We ran PBEsol on neutral v<sub>Ga</sub> (11-fold site) in YZnGa<sub>5</sub> (P4/mmm) (28-site supercell) and found that its density of states within about 0.4 eV of the Fermi level is 0.357 states/eV per atom. When neutral Mo<sub>Al</sub> (14-fold site) in V<sub>2</sub>Mo<sub>2</sub>Al<sub>3</sub> (R-3m) (28-atom supercell, elemental reference states) is calculated with PBEsol, the formation energy is 0.44 eV. We ran r2SCAN on the (11-20) surface of SrCaRhGa (R3m) (d<sub>slab</sub> = 6.4 Å) and found that its surface energy is 0.80 J/m2. We ran HSE06 on Sc<sub>Nb</sub> in A15 triniobium germanide (with 16.7% scandium) and found that its density of states within about 0.4 eV of the Fermi level is 0.730 states/eV per atom. When SrCa2LaIr (P2/m) is calculated with BEEF-vdW, the density of states within about 0.4 eV of the Fermi level is 0.759 states/eV per atom. We ran r2SCAN on V<sub>3</sub>Mo (Fm-3m) and found that its density of states within about 0.4 eV of the Fermi level is 1.363 states/eV per atom. We ran SevenNet-l3i5 (machine-learned potential) on a neutral As vacancy in K2Sc2As2O (I4/mmm) (35-atom cell, from the pure elements) and found that its formation energy is 2.27 eV. We ran r2SCAN on Ba<sub>Ca</sub> (12-fold site) in Ca<sub>3</sub>Au<sub>2</sub>Zn<sub>2</sub>Sb<sub>4</sub> (P-3m1) (1 of 9 replaced) and found that its lattice constant a is 4.603 Å, its lattice constant c is 15.75 Å, its mean distance from the doped site to its 12 nearest neighbours is 3.517 Å and its change in volume per atom is 1.984 %. We ran PBEsol+D3(BJ) on a neutral P vacancy (site 1 of 8) in Ga7AlP8 (Cm) (32-atom cell) and found that its computed gap between filled and empty levels is 0.000 eV. When the (100) surface of LaAg2Sn2 (I4/mmm) (4.5 Å film) is calculated with r2SCAN, the mean distance to the nearest neighbour is 2.877 Å, the distance between the film's outermost nuclei is 2.893 Å and the shortest distance between two atoms is 2.761 Å. When Sc<sub>10</sub>CoNi (P-1) is calculated with PBEsol, the density of states within about 0.4 eV of the Fermi level is 1.283 states/eV per atom and the energy of mixing from Sc5Co and Sc5Ni in the C2/m structure is -0.788 meV/atom. When the (10-10) surface of MgScGa (P-62m) (d<sub>slab</sub> = 12.0 Å) is calculated with LDA, the work function is 3.54 eV. When a slab cut parallel to the (110) plane of Ru<sub>4</sub>CuAl<sub>5</sub> (approx. thickness: 9 Å, orientation: {310} (parent cubic basis), substitution: Ir for outermost Ru) is calculated with LDA, the density of states within about 0.2 eV of the Fermi level is 0.606 states/eV per atom. We ran TASK on a 2D sheet of PH<sub>4</sub>Br (phosphonium bromide) (P4/nmm) (1L) and found that its ionization energy is 6.68 eV. We ran TM on the (010) surface of Ta<sub>2</sub>W<sub>2</sub>C<sub>3</sub>Si (C2/m) (d<sub>slab</sub> = 4.6 Å) and found that its work function is 4.57 eV. When Pt<sub>Ru</sub> in TaRuCoZn (F-43m) (1 of 8 replaced) is calculated with r2SCAN, the density of states within about 0.4 eV of the Fermi level is 0.424 states/eV per atom. When Pb<sub>Al</sub> (site 2 of 3) in GaAlP<sub>2</sub> (C2) (1 of 9 replaced) is calculated with WC (remark: doubtful: it includes the strain energy of another functional's geometry), the substitution energy is 2.55 eV. We ran PBEsol on In2B2PAs3 (P-4m2) and found that its density of states within about 0.4 eV of the Fermi level is 0.087 states/eV per atom. We ran MS-B86bl on Ir<sub>Co</sub> in NbCoAl<sub>5</sub> (P4/mmm) (1 of 4 replaced) and found that its substitution energy is -0.83 eV. We ran PBEsol on a neutral Ti vacancy (next to 6 Ag and 8 Ti) in Ti3Ag4 (I4/mmm) (35-atom cell) and found that its density of states within about 0.4 eV of the Fermi level is 0.804 states/eV per atom, its spin polarisation near the Fermi level is 6.25 %, its net spin moment of the cell is 4.316 μB and its largest spin moment on one atom is 0.620 μB. We ran HSE06+D3(BJ) on neutral v<sub>Te</sub> (next to 3 Zr) in Hf<sub>4</sub>ZrS<sub>8</sub>Te<sub>2</sub> (P3m1) (45-atom supercell, elemental reference states) (remark: doubtful: it includes the strain energy of another functional's geometry) and found that its formation energy is 2.90 eV. We ran LDA on the (11-20) surface of InAl<sub>3</sub>P<sub>2</sub>Sb<sub>2</sub> (P3m1) (d<sub>slab</sub> = 8.3 Å) and found that its electron affinity is 4.04 eV. When a neutral In vacancy (next to 1 In, 2 S and 1 Se) in a sheet of In2SeS (32-atom cell, from the pure elements) is calculated with PET-OMat-S (machine-learned potential), the formation energy is 2.03 eV. When a neutral Ni vacancy in RuPtNiAl3 (P4mm) (24-atom cell, from the pure elements) is calculated with SOGGA (remark: doubtful: it includes the strain energy of another functional's geometry), the formation energy is 1.60 eV.